First-principles data

β-silicon nitride, Si-site vacancy, charge 0, spin 1, about Cs symmetry, nucleus: N with 1 N at 1.50 Å and 2 Si at 1.73 to 1.77 Å, part of the defect, 3.86 Å from the atom with the most spin; DFT-HSE06; ¹⁴N isotropic hyperfine coupling constant -0.19 MHz; b(¹⁴N) in A∥ = a + 2b 0.06 MHz; ¹⁴N nuclear quadrupole coupling constant 6.87 MHz; EFG asymmetry parameter η 0.82; local spin population from Voronoi analysis -0.001 electrons